First-principles data

With HSE06 on a learned potential's paths, we obtain for Sr migration by the vacancy mechanism in Sr5Sn2As6 (Pbam) (charge: 2, path: the easiest) a migration barrier of 0.58 eV.
With r²SCAN+rVV10, we obtain for the random-alloy phase of ZrO₀.₀₆₁Se₁.₉₃₉ (P-3m1, trigonal) (remark: The cell didn't keep the structure that is given, since its atoms moved up to 0.9 Å from their sites, so its values are those of a distorted form) a mean bond length dav(Zr–Se) of 2.69 Å and a mean bond length dav(Zr–O) of 2.12 Å.
With r²SCAN with HSE06 band edges, we obtain for Fe_Zn in Zn₂GeSiP₄ (I-4, tetragonal) (2c site (0, 0.5, 0.25)) a PL FWHM (300 K, hole capture, initial charge -1) of 0.22 eV.
Calculations on F on O's site in Ba2ZnO3 (C2/c) (site 8f at 0.18 0.33 0.87, in the growth that favours it most) with r²SCAN with HSE06 band edges yield a defect formation energy at the valence band maximum (q = +1) of -1.83 eV and a defect formation energy at the valence band maximum (q = -1) of 5.53 eV.
With r²SCAN with HSE06 band edges, we obtain for F_S in Ag₃AsS₄ (Pmn2₁, orthorhombic) (2a position (0, 0.1, 0.61), optimal growth conditions for forming this defect) (remark: further charges may be stable) a defect formation energy at the valence band maximum (q = +1) of 0.22 eV and a defect formation energy at the valence band maximum (q = -1) of 1.88 eV.
With hybrid DFT (HSE06), we obtain for F on O's site next to Sc on Mg's site in MgO (Fm-3m) (remark: another spin is within 0.1 eV) a spin magnetic moment in the 0 charge state of 2 μ_B.
With DFT (r2SCAN), we obtain for the CsB₅O₈ (011) surface (P2₁/c, monoclinic) (top layer B, then O) a surface formation energy of 0.45 J m⁻².
With r²SCAN+rVV10 with HSE06 band edges, we obtain for Fe_In in InAlTe₃ (Cc, monoclinic) a (0/−) thermodynamic transition level above the valence band edge of 0.62 eV and a (0/−) thermodynamic transition level below the conduction band edge of 0.98 eV.
Calculations on Mg_In in Ba₃InSe₄Br (I4/mcm, tetragonal) with hybrid DFT (HSE06) yield a (+/−) thermodynamic transition level above the valence band edge of 0.76 eV and a (+/−) thermodynamic transition level below the conduction band edge of 2.39 eV.
Calculations on the SrSnS₂ (010) surface (P2₁/c, monoclinic) (top layer SrSnS, then S, from the bulk band edges) with hybrid DFT (HSE06) yield an electron affinity χ of 2.16 eV.
Calculations on the (110) surface of PrTi2Al20 (Fd-3m) (ending in 1.5 Al (out of 5 Al) over half a plane of TiAl, 2 Al, 3.5 Al (out of 5 Al) and PrTiAl5) with DFT (r2SCAN) yield a work function of 4.34 eV.
With r²SCAN with HSE06 band edges, we obtain for V_Se in CuAlTeSe (Cc, monoclinic) a PL FWHM (300 K, hole capture, initial charge -1) of 0.22 eV.